First-principles data

Within HSE06-D3(BJ)//r2SCAN+rVV10, the reaction Zr-O-H* + LaCp3 → Zr-O-La(C5H5)2* + CpH (next cycle's ligand exchange; following O-H* + ZrCl4 → O-ZrCl3* + HCl and then O-ZrCl3* + H2O → O-ZrCl2(OH)* + HCl and then O-ZrCl2(OH)* + H2O → O-ZrCl(OH)2* + HCl and then O-ZrCl(OH)2* + H2O → O-Zr(OH)3* + HCl; the grafted Zr is bonded to one O and one OH of the surface) on (101) surface of α-cristobalite SiO<sub>2</sub> with 4.9 Q³ silanols per nm² (1.63 nm² cell) (remark: r2SCAN+rVV10 missed its lab check on barriers) is found to have an activation energy from the adsorbed state of 0.75 eV, an E(TS) − E(separated reactants) of -0.79 eV, a transition-state energy relative to the adsorbed products of 0.63 eV and an overall ΔE‡ including the desorption step (greatest rise from any state to any that follows it) of 0.87 eV.
Within hybrid DFT (HSE06), migration of the Be<sub>Al</sub>–V<sub>Al</sub> pair in theta-alumina (path: the lowest for long-range travel along one line, charge -4) (remark: the pair may not be bound; a rival form or path lies close; not checked against measurements) is found to have a lowest principal value of the migration dipole tensor, P<sub>saddle</sub> − ⟨P<sub>ground</sub>⟩ with the ground state averaged over its orientations (positive when it dilates the lattice) of -4.1 eV, an intermediate principal component of the activation elastic dipole, saddle point minus orientation-averaged ground state (positive if it expands the crystal) of -0.7 eV and a largest principal value of the saddle-point elastic dipole tensor relative to the orientationally averaged ground-state dipole tensor (positive for lattice expansion) of 25.1 eV.
A Hf atom (in C9H23HfN3; bonded to 3 N, and to 2 O of the surface) of the adsorbed product of the step O-Hf(NEtMe)3* + O → O-Hf(NEtMe)2(NMeCHMe)* + OH (earlier: Hf(NEtMe)4 binds at O-H and loses NEtMe as HNEtMe) on hydroxylated m-HfO<sub>2</sub>(-111) with terminal and bridging OH coverages of 2.3 and 2.3 nm⁻² (coverage 0.76 per nm²) was studied in r2SCAN ΔSCF on r2SCAN+rVV10 geometries (remark: not checked against measurements; the product may have lower forms; less sure for a transition metal in a compound), where its Hf 4f7/2 core-level shift (CLS) referenced to Hf coordinated by 4 N in the free Hf(NEtMe)4 molecule equals 0.15 eV, its initial-state Hf 4f7/2 CLS referenced to Hf bonded to 4 N in Hf(NEtMe)4 vapor equals 1.30 eV and its screening contribution to the Hf 4f7/2 binding-energy shift relative to gas-phase tetrakis(ethylmethylamido)hafnium (Hf bonded to 4 N) equals -1.15 eV.
Within HISS, Li on Zn's site next to interstitial F in InGaZnO4 in P2/m (with its cations ordered, net spin 4 μB at charge +2 and 3 μB at charge +1) (remark: the same atoms are lower as another defect; such values missed their lab check) is found to have a vertical transition energy for radiative electron capture, initial charge state +2 of 1.91 eV and a vertical photoionization energy for hole emission from charge state +2 of 2.13 eV.
magnesium at the Σ13 (31-40)[0001] symmetric tilt boundary of hexagonal close-packed Ru (one solute atom per 0.83 nm²) was studied in RPBE (remark: only its sign in r2SCAN was checked against measurements; the host has moments that may be an artifact), where its effect of solute on work of separation, per solute atom, Rice-Wang (positive = cohesion-enhancing, negative = embrittling), ground-state solute site on either fracture surface equals -0.74 eV.